DFT results

An O atom (bonded to 2 Ga and 1 Zn at 1.83 to 1.99 Å) (the lower in coupling of 2 such) in low-density amorphous structure of InGaZnO4 at 4.75 grams per cubic centimetre (pristine, quenched model 4) was studied in LAK on r²SCAN geometries (remark: such values missed their lab check; a learned potential made the glass; the sign means little, as η is near 1), where its nuclear quadrupole coupling constant C_Q of ¹⁷O equals 3.82 MHz.